K4Sc2Si2O9 in C2 was studied in r2SCAN, where its ρ_calc equals 2.47 g/cc and its cohesive energy of the solid equals 5.56 eV atom⁻¹. Within rev-vdW-DF2, SbI3 (antimony triiodide) in Immm is found to have a ρ_calc of 5.15 g/cc. In the lab, SbI3 (hexagonal, R-3) shows a density of 4.85 g/cm³ (297 K). Within r2SCAN+D4, ordered Hg2AsBr0.5Cl0.5 in Pmma is found to have a ρ_calc of 7.50 g/cc and an energy above the lowest-energy combination of other phases of 16 meV per atom. Within r2SCAN+rVV10, TiRhGa in P63/mmc is found to have a ρ_calc of 8.48 g/cc, an energy above the lowest-energy combination of other phases of 22 meV per atom, a cohesive energy of the solid of 5.39 eV atom⁻¹ and an electronic density of states at the Fermi level N(EF) of 0.35 per eV per atom. Within r2SCAN+rVV10, K2PbS2 in P-3m1 is found to have a ρ_calc of 3.97 g/cc and a cohesive energy of the solid of 3.16 eV atom⁻¹. Within r2SCAN+rVV10, perite PbBiO2Cl is found to have a ρ_calc of 8.34 g/cc, an energy above the lowest-energy combination of other phases of -73 meV per atom and a cohesive energy of the solid of 4.03 eV atom⁻¹. Experiment gives PbBiO2Cl (Cmcm) a density of 8.16 g/cm³ (perite). Within r2SCAN+rVV10, Y2MgCBr4 in R-3m is found to have a ρ_calc of 4.51 g/cc, an energy above the lowest-energy combination of other phases of 1 meV per atom and a cohesive energy of the solid of 4.63 eV atom⁻¹. PdSiTe in Pca21 was studied in r2SCAN+rVV10, where its ρ_calc equals 7.26 g/cc, its energy above the lowest-energy combination of other phases equals 90 meV per atom, its cohesive energy of the solid equals 4.22 eV atom⁻¹ and its electronic density of states at the Fermi level N(EF) equals 0.08 per eV per atom. MgZr2RuH4 in P4/mmm was studied in PBEsol, where its ρ_calc equals 6.04 g/cc and its electronic density of states at the Fermi level N(EF) equals 0.12 per eV per atom. MgOsB4 in Cmmm was studied in r2SCAN, where its ρ_calc equals 7.53 g/cc, its energy above the lowest-energy combination of other phases equals 65 meV per atom, its cohesive energy of the solid equals 5.95 eV atom⁻¹ and its electronic density of states at the Fermi level N(EF) equals 0.24 per eV per atom. Within r2SCAN, ordered Cs0.5Rb0.5BF4 in R-3m is found to have a ρ_calc of 3.24 g/cc, an energy above the lowest-energy combination of other phases of 4 meV per atom and a cohesive energy of the solid of 4.99 eV atom⁻¹. Within r2SCAN+rVV10, Ba2Sb2HF in Pm is found to have a ρ_calc of 5.11 g/cc, an energy above the lowest-energy combination of other phases of 103 meV per atom, a cohesive energy of the solid of 3.81 eV atom⁻¹ and an electronic density of states at the Fermi level N(EF) of 0.05 per eV per atom. Within r2SCAN, Cs3LiAg2Te3 in P3m1 is found to have a ρ_calc of 4.89 g/cc, an energy above the lowest-energy combination of other phases of 15 meV per atom and a cohesive energy of the solid of 2.73 eV atom⁻¹. Within r2SCAN+rVV10, Cs2S2O8 in C2/m is found to have a ρ_calc of 3.10 g/cc, an energy above the lowest-energy combination of other phases of 112 meV per atom and a cohesive energy of the solid of 4.14 eV atom⁻¹. Experimentally, Cs2S2O8 (monoclinic, P21/c) has a density of 3.47 g/cm³. RbMoO2N in Cm was studied in r2SCAN, where its ρ_calc equals 4.64 g/cc, its energy above the lowest-energy combination of other phases equals 136 meV per atom and its cohesive energy of the solid equals 4.96 eV atom⁻¹. Within r2SCAN+rVV10, In2Zr3S8Br2 in C2/m is found to have a ρ_calc of 4.15 g/cc and a cohesive energy of the solid of 4.79 eV atom⁻¹. Within r2SCAN+rVV10, Tl2SnBr2F4 in C2/m is found to have a ρ_calc of 6.31 g/cc, an energy above the lowest-energy combination of other phases of 37 meV per atom and a cohesive energy of the solid of 3.56 eV atom⁻¹. Within r2SCAN+rVV10, LiCa2LuSe4 in Cmmm is found to have a ρ_calc of 4.96 g/cc, an energy above the lowest-energy combination of other phases of 20 meV per atom and a cohesive energy of the solid of 4.78 eV atom⁻¹. Within r2SCAN, anatase TiO2 in I41/amd is found to have a ρ_calc of 3.88 g/cc and a cohesive energy of the solid of 6.77 eV atom⁻¹. Experiment gives it a density of 3.84 g/cm³ (anatase) and a cohesive energy of 6.5625 eV per atom (anatase, 0 K). Within rev-vdW-DF2, Na4OI2 in I4/mmm is found to have a ρ_calc of 3.49 g/cc and an energy above the lowest-energy combination of other phases of -5 meV per atom. Within r2SCAN, Ti2TcRu in P4/mmm is found to have a ρ_calc of 8.38 g/cc, an energy above the lowest-energy combination of other phases of 11 meV per atom, a cohesive energy of the solid of 6.17 eV atom⁻¹ and an electronic density of states at the Fermi level N(EF) of 0.52 per eV per atom. Within r2SCAN+rVV10, CsTl3(TeO3)2 in P21 is found to have a ρ_calc of 7.00 g/cc, an energy above the lowest-energy combination of other phases of 7 meV per atom and a cohesive energy of the solid of 3.67 eV atom⁻¹. C14 MoBe2 was studied in r2SCAN, where its ρ_calc equals 6.09 g/cc, its cohesive energy of the solid equals 4.74 eV atom⁻¹ and its electronic density of states at the Fermi level N(EF) equals 0.32 per eV per atom. In experiments on it, the density is 6.058 g/cm³ (X-ray density). Lu4Nb2O11 in R32 was studied in r2SCAN, where its ρ_calc equals 7.31 g/cc, its energy above the lowest-energy combination of other phases equals 149 meV per atom and its cohesive energy of the solid equals 7.02 eV atom⁻¹.